H-terminated 2×1 diamond(100) surface (one H per dimer atom) carrying 3.0 adsorbed HCl per nm², periodic surface cell, 1.01 nm² in area / r2SCAN+rVV10 (remark: a rebuilt layer, which a real surface needn't reach) / mean Bader charge (added Cl bonded to 1 H) -0.36 e / mean Cl-H bond length (added Cl bonded to 1 H) 1.303 Å
bare Ta(110), C atom (in C4O4W; bonded to O and W) of the adsorbed product of the step W(CO)5* → W(CO)4* + CO* (earlier: W(CO)6 dissociates at its bond to CO), coverage 0.81 per nm² / r2SCAN+rVV10 (remark: the product may have lower forms) / bond length C-O 1.15 Å / bond length C-W 2.01 Å / height above the adsorbate-free surface's top heavy atom 3.7 Å
amorphous In-Ga-Zn-O (In:Ga:Zn = 1:4:1), O atom (bonded to 1 In and 2 Ga; to 2 In and 2 Ga without the defect; 2.52 Å from the defect) at an O vacancy (charge +2; the missing O was bonded to 3 Ga; nearest metals Ga at 2.3 Å, Ga at 2.3 Å, Ga at 2.9 Å, Zn at 3.0 Å and Ga at 3.0 Å) / r2SCAN meta-GGA (remark: such values missed their lab check; a learned potential made the glass; includes a lasting rearrangement of the glass) / quadrupole coupling C_Q of ¹⁷O 4.46 MHz / field-gradient asymmetry η 0.36
hexagonal La2O3 in P-3m1, Hf on La's site next to interstitial O, in its lowest form at each charge / r2SCAN meta-GGA (remark: not checked against measurements) / lowest principal value of the elastic dipole (positive if it expands the crystal) (charge +1, Fermi level at the valence band top) -4.7 eV / middle principal value of the elastic dipole (positive if it expands the crystal) (charge +1, Fermi level at the valence band top) -1.7 eV / highest principal value of the elastic dipole (positive if it expands the crystal) (charge +1, Fermi level at the valence band top) 8.2 eV
amorphous In-Ga-Zn-O (In:Ga:Zn = 5:1:6), O atom (bonded to 1 In, 1 Ga and 2 Zn; 3.99 Å from the defect) at interstitial H (charge -1; as a hydroxyl; nearest metals Zn at 2.2 Å, Zn at 2.4 Å, In at 2.5 Å, Zn at 2.7 Å and In at 2.7 Å) / HSE06 on r2SCAN geometries (remark: such values missed their lab check; a learned potential made the glass; it may ionize in a larger cell; metals trap two of the electrons, and in HSE06 such forms are almost never as stable as charge +1) / quadrupole coupling C_Q of ¹⁷O -1.91 MHz
hydroxylated (001) surface of monoclinic ZrO2 with 7.5 bridging OH groups per nm², adsorbed product of the step O-H* + Zr(NMe2)4 → O-Zr(NMe2)3* + HNMe2, adsorbed at a surface density of 0.93 × 10¹⁴ per cm² / r2SCAN on r2SCAN+rVV10 geometries (remark: the product may have lower forms) / shift of the vacuum level by the adsorbate (relative to the adsorbate-free surface) -0.48 eV
ScAl3 in Pm-3m, W_Al at the (111) CTB, mirror-type twin boundary / r2SCAN (VASP) (remark: not checked against measurements) / segregation energy (on the site nearest the fault plane, negative if bound) -0.083 eV / change in the fault energy per 1% of sites (of the Al sites, estimated for a dilute random solution) -3.8 mJ/m²
parallel bilayer of Bi2SeTe2 midway between AbCaB CaBcA and AbCaB AbCaB stacking, anion positions in capital letters, lowest atomic plane first / HSE06-D3(BJ) on r2SCAN+rVV10 geometries (remark: not checked against measurements; sensitive to the layer spacing, which this method didn't relax) / energy relative to AbCaB CaBcA stacking 72.26 meV per unit cell
monoclinic HfO2 in P21/c, In on Hf's site next to interstitial Cu, charge +1, spin 1/2, about C1 symmetry / PBEsol on HSE06 geometries / net spin on all the Cu atoms 0.52 electrons / net spin on all the Hf atoms 0.00 electrons / net spin on all the In atoms 0.00 electrons / net spin on all the O atoms 0.48 electrons
Al2O3 on SiO2 (both amorphous), O atom (bonded to 3 Al at 1.77 to 1.82 Å; 2.2 Å from the defect's centre; 2.8 Å into the amorphous Al2O3 from the interface) at an O vacancy (charge 0; 2.6 Å into the amorphous Al2O3 from the interface) in a stack / HSE06 hybrid DFT (remark: one small model of the interface) / intrinsic-atomic-orbital (IAO) charge of O (ground state) -0.89 e
MoSi2 in P6222, (10-11) surface, C40 structure, 17.0 Å slab, relaxed in the 1×1 cell, a cut that shares one atomic plane's atoms between the two sides, with Si outermost on both sides, for the outermost Si atom / r2SCAN meta-GGA (remark: r2SCAN probably overstates the clean faces' magnetism; treated as a metal, though r2SCAN gives it a small gap) / outward displacement from the bulk site -0.11 Å / lateral displacement from the bulk site 0.56 Å / Bader charge -0.10 e / shortest Si-Si distance 2.38 Å
vitreous InGaZnO4, reaction Zn-O + H2 → Zn-H + H-O of one molecule with one Zn-O bond, one reaction site selected for a low transition state, bond length 2.05 Å, 4 O on the attacked Zn, 2 Ga and 2 Zn on the leaving O, angles to that bond at O of 99°, 113° and 126° / r2SCAN on r2SCAN+rVV10 geometries (remark: the same calculation in r2SCAN+rVV10 missed its lab check on reaction energies; a learned potential made the glass; other bonds change too; the search is unsure in glasses with a metal; reducing the cations instead may be far more favourable) / reaction energy (from the free gas and the empty glass, negative if favourable) 0.70 eV